Computed values

With r²SCAN, we obtain for CoCu$_6$O$_8$ [Fm$\bar{3}$m, cubic] an average volume per atom of 12 Å^3/atom. Calculations on Hf2Al3 [Fdd2] with GGA-PBEsol yield a volumetric mass density of 8.20 g/cc, an E$_{compound}$ − E$_{competing}$ phases of 12 meV per atom and a DOS at the Fermi level of 0.48 per eV per atom. When it is measured, the density is 8.036 g/cm³ (X-ray).